DFT results

LaAlO3(11−20) covered by TiAl(101)
functional: r²SCAN+rVV10 with HSE06 band edges
electron barrier: 1.02 eV

Im-3m Nb(110) on P-4m2 Ga2AsP(100) [zincblende (110)]
functional: r²SCAN+rVV10 with HSE06 band edges
remark: this method failed a lab check: a barrier's change between two metals on one substrate
electron barrier: 0.844 eV
hole barrier: 0.915 eV